- Ba1 Ca1 Cu2 O4 [Amm2], at 4 GPa: DFT (PBE) longest distance from Ca to its first shell of neighbours 2.693 Å, change in volume -4.595 %
- fluorite-type nickel disilicide: DFT-LDA bulk modulus 161 GPa
- O4 Ti1 V1 [P21/c], -1.5% biaxial strain in the (001) plane: WC density of states within about 0.4 eV of the Fermi level 0.420 states/eV per atom, spin polarisation near the Fermi level 90.35 %, largest spin moment on one atom 0.918 μB
- Cu3 In2 Li1 [P-3m1]: r2SCAN meta-GGA (remark: doubtful: it includes the strain energy of another functional's geometry) formation energy 0.07 eV/atom
- W3NbS7Se [P3m1], +1% biaxial strain in the (0001) plane: r2SCAN+D3(BJ) energy relative to the unstrained cell 3.130 meV/atom, mean in-plane stress, positive in tension 2.766 GPa
- Zr3S4 [Cmmm]: DFT-LDA calculated band gap 0.00 eV
- Pt1 Se2 Te2 Ti1 [P3m1], -0.75% biaxial strain in the (0001) plane: PBE+D3(BJ) lattice constant a 3.752 Å, lattice constant c 22.38 Å, density 7.983 g/cm³, mean distance to the nearest neighbour 2.608 Å, shortest distance from Ti to its first shell of neighbours 2.562 Å, longest distance from Ti to its first shell of neighbours 2.794 Å
- B1 aluminum nitride, -3% biaxial strain in the (001) plane: PBEsol+D3(BJ) calculated band gap 4.67 eV; vs experiment: unstrained AlN (phase not stated): band gap = 6.2 eV (298 K, second group's measurement, ±0.1 eV, optical absorption)
- cobalt antimony sulfide [P213]: PW91 hole mass (harmonic mean over directions) 0.560 m_e
- platinum diselenide, sheet, -2.4% uniaxial strain in its plane, at right angles to a shortest lattice vector: DFT (PBEsol) mean distance to the nearest neighbour 2.485 Å, height between the outermost atoms 2.630 Å, shortest distance from Pt to its first shell of neighbours 2.485 Å, longest distance from Pt to its first shell of neighbours 2.498 Å, transverse strain in the plane 0.689 %
- Ag1 Te2 Y1 [P-4m2], at 1 GPa: r2SCAN meta-GGA calculated band gap 1.93 eV
- LuH3O3 [P63], +3% biaxial strain in the (11-20) plane: PET-MAD-S 1.6 (machine-learned potential) energy relative to the unstrained cell 7.583 meV/atom, mean in-plane stress, positive in tension 4.999 GPa